DFT results

Randomly placed Ti atoms on Ni sites in NiSi (space group Pnma) (12.0 per 100 lattice sites, or 24% of the Ni sites) was studied in GGA-PBEsol (remark: the lattice partly rebuilt itself on relaxing; a cell changed shape, which a film might not allow), where its smallest nearest-neighbour separation between titanium atoms equals 2.61 Å, its smallest separation between any titanium atom and its nearest nickel neighbour equals 2.47 Å, its smallest separation between any titanium atom and its nearest silicon neighbour equals 2.39 Å, its smallest nearest-neighbour separation between nickel atoms equals 2.40 Å, its smallest separation between any nickel atom and its nearest silicon neighbour equals 2.17 Å and its smallest nearest-neighbour separation between silicon atoms equals 2.37 Å. Within GGA-PBEsol, randomly placed Ti atoms on Ru sites in ruthenium (Ru) (space group P6_3/mmc, No. 194) (6.2 defects per 100 lattice sites) is found to have a smallest nearest-neighbour separation between titanium atoms of 2.77 Å, a smallest separation between any titanium atom and its nearest ruthenium neighbour of 2.55 Å and a smallest nearest-neighbour separation between ruthenium atoms of 2.56 Å.